Calculated properties

Within ωB97X-D3(BJ), the gas-phase ligand exchange TiHF3 + BH3 → TiH2F2 + BH2F is found to have a r(Ti–F) of the reacting bond in the first reactant of 1.75 Å, a Mayer bond order of the reacting Ti-F bond in the first reactant of 0.98, a net charge on the Ti atom in reactant 1 by Hirshfeld partitioning of 0.75 e, a separation between the B and H atoms of the second reactant's reacting bond of 1.20 Å, a BO_Mayer(B–H) of the reacting bond in reactant 2 of 0.98 and a q(B) (Hirshfeld, second reactant) of 0.18 e.
Within HSE06 on r²SCAN geometries, a Zn atom (bonded to 4 O; 3.22 Å from the defect) at an O vacancy (charge 0; the missing O was bonded to 2 Ga and 1 Zn; nearest metals Ga at 1.5 Å, Zn at 1.8 Å, In at 2.5 Å, Ga at 3.0 Å and Zn at 3.2 Å) in amorphous indium gallium zinc oxide with an atomic ratio of In:Ga:Zn = 2:3:1 (remark: such values missed their lab check; a learned potential made the glass) is found to have a C_Q (e²qQ/h) of ⁶⁷Zn of -30.9 MHz.
the reaction Ir(CH2CHCHCH2)(Cp)* → Ir(CH2CHCCH2)(Cp)* + H* on Ir(111) precovered with 1.9 (Cp) per nm² (1.61 nm² cell) was studied in harmonic transition-state theory on RPBE//rev-vdW-DF2 (remark: the layer has a lower arrangement that the search missed; may be too fast, as any rise to the separated fragments isn't counted; the reactant is unbound in this method, so this means little), where its log10(k<sub>f</sub>/s⁻¹) at 200 °C equals 6.5, its log10(k<sub>f</sub>/s⁻¹) at 300 °C equals 7.5 and its log10(k<sub>f</sub>/s⁻¹) at 400 °C equals 8.3.
Within r²SCAN+rVV10, the ligand transfer O* + SOCl2 → O-SOCl* + Cl*, which hands Cl to a top Hf atom (originally bonded to 5 O) on amorphous HfO<sub>2</sub> at zero adsorbate coverage (1.19 nm² cell) (remark: not checked against measurements; one patch of a glass that a learned potential made; other bonds change too) is found to have a reaction energy referenced to the separated reactants of -3.68 eV.
gaseous BCl2(PH3) (name: dichloro(phosphine)boron) was studied in G0W0@ωB97X-D3(BJ)//ωB97X-D3(BJ) (remark: not checked against measurements), where its binding energy of occupied level 7 counted down from the HOMO, degenerate levels counted once equals 14.2 eV, its binding energy of occupied level 8 counted down from the HOMO, degenerate levels counted once equals 14.9 eV, its binding energy of occupied level 9 counted down from the HOMO, degenerate levels counted once equals 15.3 eV, its binding energy of occupied level 10 counted down from the HOMO, degenerate levels counted once equals 15.8 eV, its binding energy of occupied level 11 counted down from the HOMO, degenerate levels counted once equals 16.5 eV and its binding energy of occupied level 12 counted down from the HOMO, degenerate levels counted once equals 16.9 eV.
HfBr<sub>4</sub>/N<sub>2</sub>H<sub>4</sub> thermal ALD of HfN (HfBr<sub>4</sub> dosed first) on Hf/N-terminated HfN(100) (doses: 10 Pa for 2 s then 100 Pa for 10 s, with 5 s purges) was studied in a mean-field microkinetic model on RPBE//rev-vdW-DF2 (worse than guessing on published processes) (remark: this model missed its lab check; the model lacks some of a nitride's states, so a lack of growth may be false; saturation is unsure, as dense layers rebuild the surface; no growth of HfN; that may be false, as this functional puts deposition too far uphill), where its net number of Hf atoms deposited per unit area per cycle at 400 °C equals 0.037 atoms/nm² and its net number of N atoms deposited per unit area per cycle at 400 °C equals 0.049 atoms/nm².
Within BEEF-vdW on rescaled rev-vdW-DF2 geometries, Cl* on Si-terminated NbSi<sub>2</sub>(10-12) (1.0 Cl atoms/nm², most stable site) (remark: the same calculation in rev-vdW-DF2 missed its lab check on pure metals; a host atom moved far off its site) is found to have an adsorption energy of Cl referenced to gaseous HCl minus ½ H<sub>2</sub>, negative if exothermic of -1.21 eV.
An iridium dopant on a gallium site in GaN (charge 0, spin 1, about Cs symmetry, nucleus: N with 3 Ga at 1.91 to 1.96 Å and 1 Ir at 2.04 Å, 2.04 Å from the atom with the most spin, mean of 2 alike) was studied in DD-PBE0 on HSE06 geometries, where its isotropic part of the nitrogen-14 hyperfine tensor equals 7.61 MHz, its ¹⁴N anisotropic hyperfine constant b (A∥ = a + 2b) equals 2.28 MHz, its ¹⁴N NQCC equals 0.77 MHz and its atomic spin population (Voronoi partitioning) equals 0.152 electrons.
Within r2SCAN meta-GGA, vacancy-mediated sodium diffusion in RhAl in Pm-3m (on Rh's site, paired with a vacancy of Rh) (remark: not checked against measurements; an upper bound; activation energies built on it missed their lab check) is found to have an activation energy for migration in three dimensions of 3.56 eV and a highest saddle-point energy for solute jumps, relative to the most stable solute–vacancy pair of 1.58 eV.
dissociation of adsorbed SiH<sub>2</sub>Cl<sub>2</sub> into SiHCl<sub>2</sub>* and H* on the Ru/Si-terminated (110) surface of CsCl-type RuSi at a Cl precoverage of 7.2 nm⁻² (0.97 nm² cell) was studied in optB88-vdW//rev-vdW-DF2 (remark: the same calculation in rev-vdW-DF2 missed its lab check on clean surfaces' barriers; the layer rearranges into a higher form than its reference, and a lower one may exist; the surface itself rearranges), where its E<sub>TS</sub> − E<sub>IS</sub>, with the adsorbed reactant as initial state equals 0.20 eV.
An ordered monolayer of the phosphonic acid C7H9O3P (R-PO(OH)2 → RPO3H* + ½ H2, R = benzyl) on clean platinum (111) surface (5 molecules per nm², 2 per cell) was studied in optB88-vdW on rev-vdW-DF2 geometries (remark: not checked against measurements), where its per-molecule reaction energy ΔE<sub>r</sub> (from the uncoated surface and gaseous reactant, ΔE<sub>r</sub> < 0 favorable) equals -1.17 eV.
Within r2SCAN meta-GGA, a single interstitial Ta atom in a-Si<sub>2</sub>N<sub>2</sub>O (charge +1, mean over cells' lowest sites) (remark: this method missed its lab check; a learned potential made the glass; the guest binds to a flaw of the glass in some cells) is found to have a shortest Ta–X distance (X = any atom) of 1.89 Å.
single-layer α-In<sub>2</sub>Se<sub>3</sub>-structured Ga<sub>2</sub>SeTe<sub>2</sub> with atomic planes Te/Ga/Se/Ga/Te from the bottom up (in a form with sixfold metals and the middle anion centred (AbCaB), on its own relaxed lattice) was studied in r²SCAN+rVV10 (remark: not checked against measurements; the gap closes away from the polar form, so it's sensitive to the k-mesh; the polar form has no barrier to reversal), where its energy measured from that of the polar configuration equals 593.56 meV per 5-atom cell.
Within HISS, the tellurium–antimony complex (Te<sub>Si</sub>–Sb<sub>Si</sub>) in Si (net spin 0 μB at charge +1 and 1 μB at charge 0) (remark: it has rearranged away from the named sites; depends on the cell's size) is found to have a mass-weighted atomic displacement between the relaxed +1 and 0 charge states of 0.76 amu^½ Å and a largest single-atom relaxation between charge states +1 and 0 of 0.05 Å.
the reactant complex of the gas-phase ligand exchange PtCl2(CO)2 + In(CH3)3 → Pt(CH3)Cl(CO)2 + In(CH3)2Cl (singlet) was studied in PW6B95-D3(BJ)//ωB97X-D3(BJ) (remark: not checked against measurements), where its relative enthalpy ΔH at 298 K (isolated reactants taken as zero) equals -33.4 kJ mol⁻¹.
Within PBE0-D3(BJ)/SMD//B3LYP-D4 with no outer waters, aqueous [Ge(OH)<sub>5</sub>]⁻ + C<sub>2</sub>H<sub>6</sub>O<sub>2</sub> ⇌ [Ge(C<sub>2</sub>H<sub>4</sub>O<sub>2</sub>)(OH)<sub>3</sub>]⁻ + 2 H<sub>2</sub>O (ligand, in any protonation state: ethylene glycol) (remark: not checked against measurements, and ωB97M-V/SMD's mean absolute error on binding constants is 9.3 log units) is found to have a log10(K<sub>eq</sub>) at T = 25 °C of 3.2.